DFT results

Nb3Co3Ni5 in Cm by DFT-PBEsol → density of states within about 0.4 eV of the Fermi energy 0.982 states/eV per atom, maximum site-projected spin moment 0.001 μB
CGe3Si6Sn2 in Cm by DFT-PBE → density of states within about 0.4 eV of the Fermi energy 0.183 states/eV per atom
Al2Ni3Ti3 in Pm, Cu on the Ni site (site 2 of 3), doped with 16.7% copper by PW91 → density of states within about 0.4 eV of the Fermi energy 0.981 states/eV per atom
SnSi3 in I-42d by DFT-r2SCAN → density of states within about 0.4 eV of the Fermi energy 0.364 states/eV per atom
MoN2V in P6_3/mmc, neutral vacancy on the N sublattice, cell size N_atoms = 32 by DFT (LDA) → density of states within about 0.4 eV of the Fermi energy 0.465 states/eV per atom
ordered SnSSe0.5Te0.5 in P1, P on the S site (site 4 of 4), 1-in-8 replacement by r²SCAN+D3(BJ) → density of states within about 0.4 eV of the Fermi energy 0.239 states/eV per atom
AlLi in I4_1/amd, Mg on the Li site, -0.75% biaxial strain in the (001) plane, 1/16 doping by DFT (LDA) → density of states within about 0.4 eV of the Fermi energy 0.223 states/eV per atom
ZrTiCoSi2 in I-4m2, Nb substituting for Zr, 1 in 5 by DFT-PBEsol → density of states within about 0.4 eV of the Fermi energy 0.889 states/eV per atom, spin polarisation near the Fermi level 16.15 %, net spin magnetic moment per cell 5.198 μB, maximum site-projected spin moment 0.637 μB
Ga3N2As in P3m1, Si substituting for N (site 1 of 2), 1 in 8 by DFT-r2SCAN → density of states within about 0.4 eV of the Fermi energy 0.087 states/eV per atom
NbSiC2 in P3m1, Zr substituting for Nb, 1 in 9 by DFT-PBEsol → density of states within about 0.4 eV of the Fermi energy 0.427 states/eV per atom
Si2Ta in P3_112, Sb on the Si site, 1-in-18 replacement by DFT-r2SCAN → density of states within about 0.4 eV of the Fermi energy 0.289 states/eV per atom
C14 Co2Ta in P6_3/mmc by r²SCAN+rVV10 → density of states within about 0.4 eV of the Fermi energy 1.270 states/eV per atom, spin polarisation near the Fermi level -14.88 %, maximum site-projected spin moment 1.664 μB
B2 RuSc in Pm-3m, Ta on the Sc site, 1-in-16 replacement by DFT-PBEsol → density of states within about 0.4 eV of the Fermi energy 0.781 states/eV per atom
A15 Mo3Os in Pm-3n, neutral O interstitial, 32-atom cell by DFT-r2SCAN → density of states within about 0.4 eV of the Fermi energy 0.847 states/eV per atom
calcite-type BFeO3, Si on the B site, doped with 12.5% silicon by DFT-PBEsol (remark: not the ground state; doubtful: two programs disagree under PBEsol) → density of states within about 0.4 eV of the Fermi energy 0.455 states/eV per atom, spin polarisation near the Fermi level -68.71 %
FeLaSi in P4/nmm, Cr on the Fe site, 1-in-8 replacement by DFT-PBE → density of states within about 0.4 eV of the Fermi energy 0.867 states/eV per atom, spin polarisation near the Fermi level -11.33 %, net spin magnetic moment per cell 3.47 μB, maximum site-projected spin moment 2.190 μB
ordered PtS0.5Se1.5 in Pm by PBE+D3(BJ) → density of states within about 0.4 eV of the Fermi energy 0.227 states/eV per atom
Cu2IN2Sc in P-6m2, neutral vacancy on the Cu sublattice, cell size N_atoms = 24 by DFT (LDA) → density of states within about 0.4 eV of the Fermi energy 0.722 states/eV per atom
CuAl2S4, Sn substituting for Al (4-fold site) in a sheet, 1 in 8 by DFT-PBEsol → density of states within about 0.4 eV of the Fermi energy 0.369 states/eV per atom
WC-type MoN, W on the Mo site, doped with 25% tungsten by DFT-PBE → density of states within about 0.4 eV of the Fermi energy 0.563 states/eV per atom
GePdPt3Si3 in Pm by DFT-PBEsol → density of states within about 0.4 eV of the Fermi energy 0.267 states/eV per atom
AlNiY in P31m by DFT-PBEsol → density of states within about 0.4 eV of the Fermi energy 0.711 states/eV per atom
SnGeSi in P3m1, neutral Ge vacancy (next to 4 Si), 24-atom cell by r²SCAN+D3(BJ) → density of states within about 0.4 eV of the Fermi energy 0.178 states/eV per atom
ordered Na0.5Li0.5FeAs in P4mm by DFT-PBE → density of states within about 0.4 eV of the Fermi energy 0.626 states/eV per atom
ordered Zr0.5Ti0.5Si in Pmn2_1, neutral vacancy on the Si sublattice (next to 2 Si, 3 Ti and 4 Zr), cell size N_atoms = 32 by DFT-PBEsol → density of states within about 0.4 eV of the Fermi energy 0.502 states/eV per atom
ordered PtCuTe0.5S1.5 in I4/mmm by DFT-PBE → density of states within about 0.4 eV of the Fermi energy 0.532 states/eV per atom
ordered Si0.5Ge0.25Sn0.25 in Pmma by DFT (LDA) → density of states within about 0.4 eV of the Fermi energy 0.130 states/eV per atom
In3Lu in Pm-3m, Zr on the Lu site, 1-in-8 replacement by LAK → density of states within about 0.4 eV of the Fermi energy 0.365 states/eV per atom
NbS4W in P-6m2, neutral vacancy on the Nb sublattice, cell size N_atoms = 24 by DFT-r2SCAN → density of states within about 0.4 eV of the Fermi energy 0.267 states/eV per atom
AuInGa in F-43m, Al substituting for In, 1 in 8 by DFT-PBE (remark: doubtful) → density of states within about 0.4 eV of the Fermi energy 0.297 states/eV per atom
As2Mg3P2Sb2 in Cmm2 by DFT-r2SCAN → density of states within about 0.4 eV of the Fermi energy 0.240 states/eV per atom
ScTi3N4 in Cmmm, C substituting for N (next to 1 Sc and 5 Ti), 25% C by DFT (LDA) → density of states within about 0.4 eV of the Fermi energy 0.311 states/eV per atom